DFT-HSE06 gives a (10-10) slab of cesium dibromoiodide (space group R-3m) (11.1 Å slab) an electron affinity of 3.58 eV. DFT-PBEsol predicts that Sc2AlIn3N6 (space group P31m) has a volume of 14.1 Å³/atom. DFT-PBEsol gives a film with its surfaces parallel to the (110) planes of SrCaSn (thickness: approx. 11 Å) an electron affinity of 2.80 eV. DFT-HSE06 gives W4Mo (space group I4/m) a density of states within about 0.4 eV of the Fermi level of 0.375 states/eV per atom.